Calculated properties

Crystal & Symmetry & System & Theory & Remark & Result \\
\hline
hydroxylated α-Al$_2$O$_3$(0001) with a bridging OH density of 15.3 nm⁻² & - & band of the antisymmetric Si-C stretch of CH3 bonded to Si (mixed with the Al-O stretch of OH bonded to two Al; rock of CH3 bonded to Si; 2 modes per cell) at the reacting site before the step O-SiMe3* + TiCl4 → O-TiCl3* + SiMe3Cl (earlier: SiMe3(NMe2) binds at O-H and loses NMe2 as HNMe2), simulation cell of 1.4 nm² & r2SCAN+rVV10 & such values missed their lab check in r2SCAN+rVV10 & intensity-weighted harmonic frequency ΣI_iω_i/ΣI_i 666 cm-1 \\
HfZrO$_4$ & Pc & pair made of Hf-site W and an interstitial H atom, polar orthorhombic phase, Hf and Zr in alternate (001) planes, charge -2, spin 1/2, about C1 symmetry, nucleus: Hf with 7 O at 2.03 to 2.31 Å, 3.83 Å from the atom with the most spin & r2SCAN on HSE06 geometries & - & Voronoi spin population of the atom 0.001 electrons \\
amorphous oxide with a metal composition of In:Ga:Zn = 1:4:1 & - & O atom (bonded to 1 In, 1 Ga and 1 Zn; 2.89 Å from the defect) at an O vacancy (charge 0; the missing O was bonded to 2 Ga and 1 Zn; nearest metals Zn at 1.3 Å, Ga at 1.5 Å, Ga at 2.9 Å, Ga at 3.2 Å and Ga at 3.3 Å) & DFT-r2SCAN & such values missed their lab check; a learned potential made the glass & ¹⁷O quadrupole coupling constant (C_Q) 4.99 MHz; quadrupole asymmetry parameter η 0.18 \\
gaseous CH3C(CH2)CH3 & - & 10 Pa partial pressure, N$_2$ buffer gas at 100 Pa & unimolecular rate theory on r2SCAN-D4//PBE0-D3(BJ) & the same calculation in ωB97M-V missed its lab check on main-group rates; faster routes may be missing & common logarithm of the upper bound to the total one-step unimolecular thermal decomposition rate in s⁻¹ at 100 °C -31.3; common logarithm of the upper bound to the total one-step unimolecular thermal decomposition rate in s⁻¹ at 200 °C -21.1; common logarithm of the upper bound to the total one-step unimolecular thermal decomposition rate in s⁻¹ at 300 °C -14.3; common logarithm of the upper bound to the total one-step unimolecular thermal decomposition rate in s⁻¹ at 400 °C -9.5 \\